Computed values

Calculations on Ba$_{2}$Er$_{2}$O$_{5}$ in C2/m with MACE-MPA-0 (machine-learned potential) yield a bulk modulus B of 101 GPa.
With r²SCAN, we obtain for BaSrW2O8 in I-4 a bulk modulus B of 68 GPa.
With PET-OMat-S (machine-learned potential), we obtain for Mo$_{3}$WC$_{4}$ in Cm a bulk modulus B of 182 GPa.
With PET-OMAD-S (machine-learned potential), we obtain for CuAuCdSnTe4 in I-4 a bulk modulus B of 48 GPa.
Calculations on In$_{5}$GaAs$_{6}$ in P31m with PET-OMat-S (machine-learned potential) yield a bulk modulus B of 49 GPa.
With PET-OMAD-S (machine-learned potential), we obtain for In$_{6}$Se$_{3}$S in Pm a bulk modulus B of 41 GPa.
Calculations on ZnY$_{2}$ScC in P4/mmm with PET-MAD-S 1.6 (machine-learned potential) yield a bulk modulus B of 81 GPa.
Calculations on Al2WO6 in P-31m with PET-OMat-S (machine-learned potential) yield a bulk modulus B of 239 GPa.
With PBEsol, we obtain for Mn3CoNi2 in Pmmm (remark: not the ground state) a bulk modulus B of 234 GPa.
Calculations on Al4PAsSb2 in P-4m2 with SevenNet-l3i5 (machine-learned potential) yield a bulk modulus B of 60 GPa.
With MACE-MPA-0 (machine-learned potential), we obtain for Nb$_{4}$V$_{2}$Mo$_{3}$ in P-3m1 a bulk modulus B of 216 GPa.
Calculations on Ca$_{2}$ZnSSe$_{2}$ in Cmc2$_{1}$ with PBEsol yield a bulk modulus B of 45 GPa.
Calculations on MnSiAl in P4$_{2}$/mmc with r²SCAN (remark: doubtful) yield a bulk modulus B of 117 GPa.
With SevenNet-l3i5 (machine-learned potential), we obtain for Ti$_{2}$Cr in Cmcm (remark: doubtful: the cell is unstable against strain in DFT) a bulk modulus B of 161 GPa.
Calculations on MnCoGa in I4mm with r²SCAN yield a bulk modulus B of 156 GPa.
Calculations on CaAuAgSiGe in C222$_{1}$ with PET-MAD-S 1.6 (machine-learned potential) yield a bulk modulus B of 84 GPa.
With PBEsol, we obtain for TaNb5N10 in Cm a bulk modulus B of 237 GPa.
Calculations on SrNi$_{2}$In$_{2}$ in I4/mmm with PET-OMat-S (machine-learned potential) yield a bulk modulus B of 67 GPa.
Calculations on Hf$_{3}$Ir$_{6}$Zn$_{2}$Ga in Immm with MACE-MPA-0 (machine-learned potential) yield a bulk modulus B of 233 GPa.
Calculations on SrBaCu$_{2}$As$_{2}$ in P-3m1 with PBEsol yield a bulk modulus B of 62 GPa.
With MACE-MPA-0 (machine-learned potential), we obtain for Cu$_{2}$ZnHfSe$_{4}$ in I-42m a bulk modulus B of 59 GPa.
Calculations on TaNbSi2P2 in P4mm with PET-OMAD-S (machine-learned potential) yield a bulk modulus B of 170 GPa.
Calculations on InSiTe$_{3}$ in R-3 with LDA yield a bulk modulus B of 29 GPa.
Calculations on MgCd2Zn3Te6 in Cm with PBEsol yield a bulk modulus B of 44 GPa.
Calculations on RhCo$_{3}$Zn$_{4}$ in P4/mmm with PET-OMat-S (machine-learned potential) yield a bulk modulus B of 152 GPa.
Calculations on IrPtAg2Cu6 in Pm with PET-OMat-S (machine-learned potential) yield a bulk modulus B of 148 GPa.
With rVV10, we obtain for ZnWSe4 in C2/c a bulk modulus B of 31 GPa.
Calculations on PtNiCuAl$_{3}$ in P4mm with vdW-DF2 yield a bulk modulus B of 124 GPa.
With PET-OMAD-S (machine-learned potential), we obtain for SrYSi in I4/mmm a bulk modulus B of 41 GPa.
Calculations on Cs$_{2}$Li$_{4}$BrCl$_{5}$ in I-42m with HISS+SOC yield a bulk modulus B of 22 GPa.
Calculations on Ta$_{3}$Zn in Pm-3n with PBEsol yield a bulk modulus B of 191 GPa.
With PBEsol, we obtain for KGaC2O6 in R-3 a bulk modulus B of 62 GPa.